crystal & system & functional & remark & infrared intensity (per cell, field normal to the surface) [km/mol] \\
\hline
α-cristobalite SiO$_{2}$(101) surface with 4.9 single silanol groups per nm² & band of the scissor of CH2 bonded to two C (one mode per cell) at the reacting site before the step O-Ru(EtCp)* + N2H4 → O-Ru(NHNH2)* + EtCpH (earlier: Ru(EtCp)(dmpd) binds at O-H and loses dmpd as Hdmpd; dmpd = 2,4-dimethylpentadienyl), 1.6 nm² surface cell & DFT (PBEsol) & not checked against measurements; another conformer than in r2SCAN+rVV10 & 0.6 \\